When trigonal Cd₄Ta₂O₉ in P-3c1, trigonal is calculated with r²SCAN, the formation energy per atom is -2.2 eV per atom. When the (211) surface of ZnIn2SnSb4 in I-42m is calculated with r2SCAN+rVV10, the surface energy σ is 0.6 J m⁻². When wurtzite-stannite Cu₂CdSiS₄ is calculated with r2SCAN+rVV10, the formation energy per atom is -0.6 eV per atom. We ran a hydrogen-like model (on r2SCAN+rVV10's band mass) on Li_Ge in trigonal Ge₂As₂Se₅ in P-3m1, trigonal (remark: a hydrogen-like estimate) and found that its acceptor ionization energy is 0.00 eV and its depth of the defect's deepest level from the nearer band edge is 0.00 eV.